Crystal & Case & Functional & Remark & Result \\
\hline
gaseous Ru(EtCp)Me & name: (ethylcyclopentadienyl)(methyl)ruthenium & binary-encounter-Bethe (BEB) theory on G0W0 levels//ωB97X-D3(BJ) & not checked against measurements & maximum total electron-impact ionization cross section 29.6 Å²; electron impact energy at maximum σ_ion 70 eV \\
gaseous AlBr3(py) & name: tribromo(pyridine)aluminium & binary-encounter-Bethe (BEB) theory on G0W0 levels//ωB97X-D3(BJ) & this method missed its lab check & maximum total electron-impact ionization cross section 28.5 Å² \\
gaseous NbH2 & name: niobium dihydride & binary-encounter-Bethe (BEB) theory on G0W0 levels//ωB97X-D3(BJ) & not checked against measurements & maximum total electron-impact ionization cross section 7.84 Å²; electron impact energy at maximum σ_ion 56 eV \\
gaseous As(tBu)Cl2 & name: (tert-butyl)dichloroarsine & binary-encounter-Bethe (BEB) theory on Hartree-Fock orbitals with an ωB97M-V threshold & this method missed its lab check & maximum total electron-impact ionization cross section 19.8 Å² \\
gaseous ZnH(OEt) & name: ethoxohydridozinc & binary-encounter-Bethe (BEB) theory on Hartree-Fock orbitals with an ωB97M-V threshold & this method missed its lab check & maximum total electron-impact ionization cross section 9.99 Å² \\
gaseous B(CH2SiMe3)Cl2 & name: dichloro(trimethylsilylmethyl)borane & binary-encounter-Bethe (BEB) theory on Hartree-Fock orbitals with an ωB97M-V threshold & this method missed its lab check & maximum total electron-impact ionization cross section 21.7 Å² \\
gaseous NiCl & name: nickel monochloride & binary-encounter-Bethe (BEB) theory on G0W0 levels//ωB97X-D3(BJ) & not checked against measurements; an electronic state is unsure & maximum total electron-impact ionization cross section 7.52 Å²; electron impact energy at maximum σ_ion 98 eV \\
gaseous La(NMe2)3 & name: tris(dimethylamido)lanthanum & binary-encounter-Bethe (BEB) theory on Hartree-Fock orbitals with an ωB97M-V threshold & not checked against measurements & maximum total electron-impact ionization cross section 29.4 Å²; electron impact energy at maximum σ_ion 74 eV \\
gaseous GaCl2Br & name: bromodichlorogallium & binary-encounter-Bethe (BEB) theory on Hartree-Fock orbitals with an ωB97M-V threshold & this method missed its lab check & maximum total electron-impact ionization cross section 12.1 Å² \\
gaseous ZrMeF2 & name: difluoro(methyl)zirconium & binary-encounter-Bethe (BEB) theory on G0W0 levels//ωB97X-D3(BJ) & not checked against measurements & maximum total electron-impact ionization cross section 10.3 Å²; electron impact energy at maximum σ_ion 84 eV \\
gaseous AsCl2(NEt2) & name: dichloro(diethylamino)arsine & binary-encounter-Bethe (BEB) theory on Hartree-Fock orbitals with an ωB97M-V threshold & this method missed its lab check & maximum total electron-impact ionization cross section 21.9 Å² \\
gaseous EtCHO & name: propanal & binary-encounter-Bethe (BEB) theory on G0W0 levels//ωB97X-D3(BJ) & this method missed its lab check & maximum total electron-impact ionization cross section 9.43 Å² \\
gaseous SiH2(OEt) & name: ethoxodihydridosilicon & binary-encounter-Bethe (BEB) theory on G0W0 levels//ωB97X-D3(BJ) & this method missed its lab check & maximum total electron-impact ionization cross section 11.6 Å² \\
gaseous MoO2Cl(OtBu) & name: (tert-butoxo)chlorodioxomolybdenum & binary-encounter-Bethe (BEB) theory on G0W0 levels//ωB97X-D3(BJ) & not checked against measurements & maximum total electron-impact ionization cross section 23.0 Å²; electron impact energy at maximum σ_ion 82 eV \\
gaseous CuCp(NH3) & name: ammine(cyclopentadienyl)copper & binary-encounter-Bethe (BEB) theory on G0W0 levels//ωB97X-D3(BJ) & not checked against measurements & maximum total electron-impact ionization cross section 20.5 Å²; electron impact energy at maximum σ_ion 82 eV \\
gaseous Zn(SiMe3) & name: (trimethylsilyl)zinc & binary-encounter-Bethe (BEB) theory on G0W0 levels//ωB97X-D3(BJ) & this method missed its lab check & maximum total electron-impact ionization cross section 17.2 Å² \\
gaseous Ge(Me-amd)2 & name: bis(N,N'-dimethylacetamidinato)germanium & binary-encounter-Bethe (BEB) theory on G0W0 levels//ωB97X-D3(BJ) & this method missed its lab check & maximum total electron-impact ionization cross section 37.0 Å² \\
gaseous SiO(OH)2 & name: dihydroxooxosilicon & binary-encounter-Bethe (BEB) theory on Hartree-Fock orbitals with an ωB97M-V threshold & this method missed its lab check & maximum total electron-impact ionization cross section 7.38 Å² \\
gaseous MoCpH2 & name: (cyclopentadienyl)dihydridomolybdenum & binary-encounter-Bethe (BEB) theory on G0W0 levels//ωB97X-D3(BJ) & not checked against measurements & maximum total electron-impact ionization cross section 18.7 Å²; electron impact energy at maximum σ_ion 68 eV \\
gaseous NiF2 & name: nickel difluoride & binary-encounter-Bethe (BEB) theory on G0W0 levels//ωB97X-D3(BJ) & not checked against measurements & maximum total electron-impact ionization cross section 5.67 Å²; electron impact energy at maximum σ_ion 128 eV \\
gaseous Al(OEt)2 & name: diethoxoaluminium & binary-encounter-Bethe (BEB) theory on G0W0 levels//ωB97X-D3(BJ) & this method missed its lab check & maximum total electron-impact ionization cross section 18.4 Å² \\
gaseous ZnMe(OH) & name: hydroxo(methyl)zinc & binary-encounter-Bethe (BEB) theory on G0W0 levels//ωB97X-D3(BJ) & this method missed its lab check & maximum total electron-impact ionization cross section 8.20 Å² \\
gaseous Si(NsBu2) & name: (di-sec-butylamido)silicon & binary-encounter-Bethe (BEB) theory on G0W0 levels//ωB97X-D3(BJ) & this method missed its lab check & maximum total electron-impact ionization cross section 29.9 Å² \\
gaseous PH2(NH2) & name: aminophosphine & binary-encounter-Bethe (BEB) theory on G0W0 levels//ωB97X-D3(BJ) & this method missed its lab check & maximum total electron-impact ionization cross section 7.39 Å² \\